DFT results

Compound  Space group  System  Method  Remark  Result
Nb2Mg  I4/mmm  -  HSE06  -  calculated electronic band gap 0.0 eV
NbPtAg3Pd  Pm  Pm order  r2SCAN  -  cell parameter a 3.993 Å; lattice constant b 3.806 Å; lattice parameter c 6.795 Å; crystallographic density Dx 12.07 g/cm3; average nearest-neighbor distance ⟨dNN⟩ 2.748 Å
monoclinic Al7 N3 P2 Sb2  Cm, no. 8  -  LDA  doubtful: it includes the strain energy of another functional's geometry  formation energy -0.7 eV atom⁻¹
orthorhombic cobalt sulfide Co2S  Cmcm, no. 63  under 8 GPa  vdW-DF  -  calculated electronic band gap 0.0 eV
AlZn2SbO6  R3  on the lattice of ScZn2SbO6  PBEsol  -  average nearest-neighbor distance ⟨dNN⟩ 2.008 Å; average distance from the Al site to its 6 nearest neighbors 2.004 Å
monoclinic As2 S3 Sb4 Te1  Cm, no. 8  uniaxial strain ε = -1.6% along [010]  r2SCAN+D3(BJ)  -  strain energy Es 1.463 meV/atom; uniaxial tensile stress (negative in compression) -1.125 GPa
MoNi3  Pmmn  -  HSE06  -  calculated electronic band gap 0.0 eV
hexagonal strontium nickelate  -  -  HSE06  -  conduction-band effective mass 1.26 m0
trigonal hafnium titanium sulfide HfTi4S10  P-3m1, no. 164  under biaxial strain of +3% in the (0001) plane  r2SCAN+D3(BJ)  -  strain energy Es 18.18 meV/atom; half-trace of the in-plane stress tensor (compression negative) 4.928 GPa
monoclinic C3 Ge3 Si4  Cm, no. 8  under 8 GPa  r2SCAN  doubtful: the cell's symmetry or starting geometry may have kept it from a lower structure  maximum distance from Ge to its first-shell neighbors 2.419 Å; dilatation ΔV/V -6.986 %
SrIr4P3  P4/mmm  -  LDA (VWN)  -  N(E) within ~0.2 eV of EF 0.367 states/eV per atom
monoclinic Al2 As5 B4 Sb1  Cm, no. 8  -  SevenNet-l3i5 (machine-learned potential)  -  lowest ω_opt(Γ) (< 0 if imaginary) 61.89 cm-1
rhombohedral Al3 As3 Ga4 Sb4  R3m, no. 160  -  PBEsol  -  calculated electronic band gap 0.0 eV
monoclinic Ba1 C1 F1  C2/m, no. 12  [100], [010] shear strain component = +3%  HSE06  -  calculated direct band gap 4.759 eV; strain energy Es 1.256 meV/atom; stress in shear 0.632 GPa
rhombohedral beryllium zinc sulfide Be2Zn3S5  R3m, no. 160  uniaxial strain ε = -1.2% along [0001]  HSE06  -  V/N 18 A^3/atom
tetragonal magnesium tin oxide MgSn5O6  P4mm, no. 99  biaxially strained by +2% in the (001) plane, cell otherwise fixed  r2SCAN+D3(BJ)  -  orientationally averaged effective hole mass (harmonic average) 1.451 m0; strain energy Es 7.673 meV/atom; half-trace of the in-plane stress tensor (compression negative) 3.709 GPa
Ag6CdAl  P4/mmm  -  HSE06  -  V/N 18 A^3/atom
rhombohedral O1 Si1 Y1  R-3m, no. 166  -  r2SCAN  doubtful  conduction-band effective mass 0.78 m0
Nb2Pt2Se5Te3  Pm  -  rev-vdW-DF2  -  average distance from the Nb site to its 8 nearest neighbors 2.776 Å
cubic silver tetracyanoborate  P-43m, no. 215  under 6 GPa  vdW-DF-cx  -  calculated electronic band gap 4.1 eV
rhombohedral O8 Pb1 Rb2 Se2  R-3m, no. 166  -  GW (G0W0 from HSE06)  -  calculated electronic band gap 6.6 eV
tetragonal intermetallic Mg4Sc5Ni  P4/mmm, no. 123  uniaxial strain ε = +2% along [001]  PBEsol  -  N(E) within ~0.2 eV of EF 1.030 states/eV per atom; strain energy Es 0.935 meV/atom; uniaxial tensile stress (negative in compression) 0.763 GPa
orthorhombic yttrium scandium indium nitride YSc3In2N6  Amm2, no. 38  under biaxial strain of -2.4% in the (001) plane  r2SCAN  -  calculated electronic band gap 1.1 eV
cubic intermetallic Ni3Ga  Fm-3m, no. 225  -  LDA  -  N(E) within ~0.2 eV of EF 0.729 states/eV per atom; Fermi-surface average of vF 3.219 10⁵ m/s